First-principles data

HSE12s predicts that Al5C3N in P63mc (-1.5% biaxial strain in the (10-10) plane) has a theoretical min. direct gap of 2.320 eV. HSE06 hybrid DFT gives Cu2AgNi3O6 in C2/m (remark: doubtful) a largest atomic spin magnetic moment of 1.649 μB. DFT (PBEsol) predicts that MgSn3Se4 in Cmmm (remark: without LO-TO splitting) has a maximum zone-center phonon frequency (no LO-TO splitting) of 191 cm^-1. vdW-DF-cx gives Bi2Te2Se in Immm a formation energy from the elements of -0.19 eV/atom. Experiment gives Bi2Te2Se (R-3m) a formation enthalpy of -112 kJ/mol. optB88-vdW predicts that NbMoSe2Te2 in P3m1 has an atomic volume of 24.4 A^3/atom. SevenNet-0+D3(BJ) (machine-learned potential) gives CaGa2O4 in P21 (remark: without LO-TO splitting) a maximum zone-center phonon frequency (no LO-TO splitting) of 740 cm^-1. r2SCAN meta-GGA gives Ca2AlBiO6 in R3 an electron effective mass m* of 0.60 m₀. RS-DDH gives cristobalite-type PNO in I212121 a theoretical VBM–CBM gap of 8.14 eV.